We ran RPBE on r2SCAN geometries on an In atom occupying an Zr site in amorphous ZrB2 (mean over sites) (remark: not checked against measurements; a learned potential made the glass; some hops end in hardly any well; only 2 sites gave a value; sites were chosen for an easy hop of the host's atom) and found that its energy barrier for hopping into an adjacent Zr vacancy is 0.40 eV and its activation energy of the vacancy hop relative to that of Zr itself (difference in barriers minus vacancy binding) is -1.24 eV.